When hexagonal LaPtPdIn (P-6m2) is calculated with PBEsol, the stiffness matrix element C33 is 137.2 GPa, the stiffness matrix element C44 is 36.14 GPa, the Poisson's ratio (Voigt–Reuss–Hill average) is 0.345, the longitudinal wave speed cL in a polycrystal is 3.773 km s⁻¹, the transverse elastic wave velocity in the polycrystal is 1.836 km s⁻¹ and the θD^el is 221.4 K.
We ran HSE06 on hexagonal TiNbGaC (P6_3mc) and found that its stiffness matrix element C33 is 298.2 GPa, its stiffness matrix element C44 is 134.5 GPa and its Poisson's ratio (Voigt–Reuss–Hill average) is 0.220.
We ran PBEsol on YCu4Zn2 (I4/mmm) and found that its stiffness matrix element C33 is 219.3 GPa, its stiffness matrix element C44 is 33.33 GPa, its Poisson's ratio (Voigt–Reuss–Hill average) is 0.340, its longitudinal wave speed cL in a polycrystal is 4.679 km s⁻¹, its transverse elastic wave velocity in the polycrystal is 2.303 km s⁻¹ and its θD^el is 318.2 K.
When hexagonal CoSn8 (P-62m) is calculated with PBEsol, the stiffness matrix element C33 is 75.32 GPa, the stiffness matrix element C44 is 13.96 GPa, the Poisson's ratio (Voigt–Reuss–Hill average) is 0.414, the longitudinal wave speed cL in a polycrystal is 3.003 km s⁻¹, the transverse elastic wave velocity in the polycrystal is 1.149 km s⁻¹ and the θD^el is 133.8 K.
When tetragonal ZrSnSiGeO8 (I-4m2) is calculated with BLYP, the stiffness matrix element C33 is 372.5 GPa, the stiffness matrix element C44 is 69.35 GPa, the maximum zone-centre vibrational frequency of the computational cell is 886.9 cm^-1, the ΔH_mix relative to Sn2SiGeO8 (I-4m2) and Zr2SiGeO8 (I-4m2) is -11.79 meV/atom, the Poisson's ratio (Voigt–Reuss–Hill average) is 0.301 and the longitudinal wave speed cL in a polycrystal is 7.036 km s⁻¹.
We ran HSE06 on tetragonal PtAu2Zn (P4mm) and found that its stiffness matrix element C33 is 171.8 GPa, its stiffness matrix element C44 is 51.06 GPa and its Poisson's ratio (Voigt–Reuss–Hill average) is 0.386.
When hexagonal Y3PdAl3Si2 (P-62m) is calculated with PBEsol, the stiffness matrix element C33 is 188.8 GPa, the stiffness matrix element C44 is 97.29 GPa, the Poisson's ratio (Voigt–Reuss–Hill average) is 0.230, the longitudinal wave speed cL in a polycrystal is 6.193 km s⁻¹, the transverse elastic wave velocity in the polycrystal is 3.665 km s⁻¹ and the θD^el is 453.6 K.
We ran PBEsol on K2MgCoH6 (P-3m1) and found that its stiffness matrix element C33 is 113.0 GPa, its stiffness matrix element C44 is 10.81 GPa, its Poisson's ratio (Voigt–Reuss–Hill average) is 0.217, its longitudinal wave speed cL in a polycrystal is 4.627 km s⁻¹, its transverse elastic wave velocity in the polycrystal is 2.781 km s⁻¹ and its θD^el is 382.7 K.
We ran HSE06 on rhombohedral La8As5S3 (R-3m) and found that its stiffness matrix element C33 is 116.3 GPa, its stiffness matrix element C44 is 61.85 GPa, its Poisson's ratio (Voigt–Reuss–Hill average) is 0.244, its longitudinal wave speed cL in a polycrystal is 4.818 km s⁻¹, its transverse elastic wave velocity in the polycrystal is 2.803 km s⁻¹ and its θD^el is 305.3 K.
When trigonal Co2AuCuSn4 (P-3m1) is calculated with PBEsol, the stiffness matrix element C33 is 209.4 GPa, the stiffness matrix element C44 is 66.34 GPa, the Poisson's ratio (Voigt–Reuss–Hill average) is 0.321, the longitudinal wave speed cL in a polycrystal is 4.312 km s⁻¹, the transverse elastic wave velocity in the polycrystal is 2.214 km s⁻¹ and the θD^el is 281.2 K.
When hexagonal Sc3CoIn (P6_3/mmc) is calculated with PBEsol, the stiffness matrix element C33 is 140.3 GPa, the stiffness matrix element C44 is 40.27 GPa, the Poisson's ratio (Voigt–Reuss–Hill average) is 0.279, the longitudinal wave speed cL in a polycrystal is 4.891 km s⁻¹, the transverse elastic wave velocity in the polycrystal is 2.708 km s⁻¹ and the θD^el is 329.1 K.
We ran PBEsol on tetragonal ZrRu2Ge2 (I4/mmm) and found that its stiffness matrix element C33 is 279.3 GPa, its stiffness matrix element C44 is 48.32 GPa, its Poisson's ratio (Voigt–Reuss–Hill average) is 0.358, its longitudinal wave speed cL in a polycrystal is 5.399 km s⁻¹, its transverse elastic wave velocity in the polycrystal is 2.535 km s⁻¹ and its θD^el is 334.7 K.
When tetragonal NbW8 (I4/mmm) is calculated with PBEsol, the stiffness matrix element C33 is 529.6 GPa, the stiffness matrix element C44 is 136.3 GPa, the Poisson's ratio (Voigt–Reuss–Hill average) is 0.293, the longitudinal wave speed cL in a polycrystal is 5.257 km s⁻¹, the transverse elastic wave velocity in the polycrystal is 2.844 km s⁻¹ and the θD^el is 376.1 K.
We ran PBEsol on MgCuZn2Se4 (I-42m) and found that its stiffness matrix element C33 is 77.19 GPa, its stiffness matrix element C44 is 22.87 GPa, its Poisson's ratio (Voigt–Reuss–Hill average) is 0.393, its longitudinal wave speed cL in a polycrystal is 4.056 km s⁻¹, its transverse elastic wave velocity in the polycrystal is 1.702 km s⁻¹ and its θD^el is 202.6 K.
We ran PBEsol on tetragonal MgZr2Ti (P4/mmm) and found that its stiffness matrix element C33 is 95.09 GPa, its stiffness matrix element C44 is 53.12 GPa, its Poisson's ratio (Voigt–Reuss–Hill average) is 0.296, its longitudinal wave speed cL in a polycrystal is 5.015 km s⁻¹, its transverse elastic wave velocity in the polycrystal is 2.700 km s⁻¹ and its θD^el is 325.8 K.
When rhombohedral K2O6IBr (R3m) is calculated with PBEsol, the stiffness matrix element C33 is 26.30 GPa, the stiffness matrix element C44 is 16.34 GPa, the maximum zone-centre vibrational frequency of the computational cell is 774.6 cm^-1, the Poisson's ratio (Voigt–Reuss–Hill average) is 0.225, the longitudinal wave speed cL in a polycrystal is 3.372 km s⁻¹ and the transverse elastic wave velocity in the polycrystal is 2.008 km s⁻¹.
We ran PBEsol on tetragonal TiNb2Mo5 (I4/mmm) and found that its stiffness matrix element C33 is 388.8 GPa, its stiffness matrix element C44 is 60.53 GPa and its Poisson's ratio (Voigt–Reuss–Hill average) is 0.346.
When RhAu2Zn3 (P4/mmm) is calculated with r2SCAN, the stiffness matrix element C33 is 167.8 GPa, the stiffness matrix element C44 is 54.28 GPa, the Poisson's ratio (Voigt–Reuss–Hill average) is 0.375, the longitudinal wave speed cL in a polycrystal is 3.948 km s⁻¹, the transverse elastic wave velocity in the polycrystal is 1.764 km s⁻¹ and the θD^el is 241.2 K.
When LaPt4Zn2Al (R-3m) is calculated with PBEsol, the stiffness matrix element C33 is 175.9 GPa, the stiffness matrix element C44 is 27.95 GPa, the Poisson's ratio (Voigt–Reuss–Hill average) is 0.378, the longitudinal wave speed cL in a polycrystal is 3.786 km s⁻¹, the transverse elastic wave velocity in the polycrystal is 1.675 km s⁻¹ and the θD^el is 218.5 K.
We ran PBEsol on hexagonal Y3PtZn3Si2 (P-62m) and found that its stiffness matrix element C33 is 162.7 GPa, its stiffness matrix element C44 is 85.12 GPa, its Poisson's ratio (Voigt–Reuss–Hill average) is 0.266, its longitudinal wave speed cL in a polycrystal is 4.951 km s⁻¹, its transverse elastic wave velocity in the polycrystal is 2.794 km s⁻¹ and its θD^el is 349.1 K.
When tetragonal Sc4Zr5 (I4/mmm) is calculated with PBEsol, the stiffness matrix element C33 is 103.2 GPa, the stiffness matrix element C44 is 50.87 GPa, the Poisson's ratio (Voigt–Reuss–Hill average) is 0.301, the longitudinal wave speed cL in a polycrystal is 4.830 km s⁻¹, the transverse elastic wave velocity in the polycrystal is 2.577 km s⁻¹ and the θD^el is 303.1 K.
We ran r2SCAN on tetragonal Ti4NiPt (P4/mmm) and found that its stiffness matrix element C33 is 202.2 GPa, its stiffness matrix element C44 is 82.17 GPa, its Poisson's ratio (Voigt–Reuss–Hill average) is 0.316, its longitudinal wave speed cL in a polycrystal is 5.562 km s⁻¹, its transverse elastic wave velocity in the polycrystal is 2.884 km s⁻¹ and its θD^el is 388.1 K.
When tetragonal YPd5Sn (P4/mmm) is calculated with PBEsol, the stiffness matrix element C33 is 190.3 GPa, the stiffness matrix element C44 is 69.07 GPa and the Poisson's ratio (Voigt–Reuss–Hill average) is 0.339.
We ran PBEsol on tetragonal Co6HfZr2Si6 (I4/mmm) and found that its stiffness matrix element C33 is 353.9 GPa, its stiffness matrix element C44 is 122.8 GPa and its Poisson's ratio (Voigt–Reuss–Hill average) is 0.256.
When tetragonal VW8 (I4/mmm) is calculated with PBEsol, the stiffness matrix element C33 is 533.1 GPa, the stiffness matrix element C44 is 137.9 GPa, the Poisson's ratio (Voigt–Reuss–Hill average) is 0.293, the longitudinal wave speed cL in a polycrystal is 5.275 km s⁻¹, the transverse elastic wave velocity in the polycrystal is 2.852 km s⁻¹ and the θD^el is 381.0 K.
When tetragonal Ag2CuTaTe4 (P-42m) is calculated with r2SCAN, the stiffness matrix element C33 is 49.12 GPa, the stiffness matrix element C44 is 13.55 GPa, the Poisson's ratio (Voigt–Reuss–Hill average) is 0.261, the longitudinal wave speed cL in a polycrystal is 2.533 km s⁻¹, the transverse elastic wave velocity in the polycrystal is 1.440 km s⁻¹ and the θD^el is 152.0 K.
When rhombohedral BaTi4S8 (R-3m) is calculated with HSE12s, the stiffness matrix element C33 is 64.96 GPa, the stiffness matrix element C44 is 15.80 GPa and the Poisson's ratio (Voigt–Reuss–Hill average) is 0.245.
When hexagonal SrNi2Zn3 (P6/mmm) is calculated with HSE06, the stiffness matrix element C33 is 136.2 GPa, the stiffness matrix element C44 is 42.27 GPa, the Poisson's ratio (Voigt–Reuss–Hill average) is 0.308, the longitudinal wave speed cL in a polycrystal is 4.349 km s⁻¹, the transverse elastic wave velocity in the polycrystal is 2.291 km s⁻¹ and the θD^el is 297.1 K.
We ran PBEsol on Hf5MoRu4 (P4/mmm) and found that its stiffness matrix element C33 is 362.3 GPa, its stiffness matrix element C44 is 82.60 GPa, its Poisson's ratio (Voigt–Reuss–Hill average) is 0.298, its longitudinal wave speed cL in a polycrystal is 4.895 km s⁻¹, its transverse elastic wave velocity in the polycrystal is 2.624 km s⁻¹ and its θD^el is 341.0 K.
We ran PBEsol on hexagonal ScZrNi4Al2 (P-6m2) and found that its stiffness matrix element C33 is 205.9 GPa, its stiffness matrix element C44 is 52.39 GPa and its Poisson's ratio (Voigt–Reuss–Hill average) is 0.333.
We ran PBEsol on CdSnAsSb (R3m) and found that its stiffness matrix element C33 is 73.26 GPa, its stiffness matrix element C44 is 12.20 GPa, its Poisson's ratio (Voigt–Reuss–Hill average) is 0.334, its longitudinal wave speed cL in a polycrystal is 3.433 km s⁻¹, its transverse elastic wave velocity in the polycrystal is 1.714 km s⁻¹ and its θD^el is 182.4 K.
When Sc3Au2Cu (P4/mmm) is calculated with PBEsol, the stiffness matrix element C33 is 150.6 GPa, the stiffness matrix element C44 is 56.18 GPa, the Poisson's ratio (Voigt–Reuss–Hill average) is 0.333, the longitudinal wave speed cL in a polycrystal is 4.275 km s⁻¹, the transverse elastic wave velocity in the polycrystal is 2.138 km s⁻¹ and the θD^el is 271.8 K.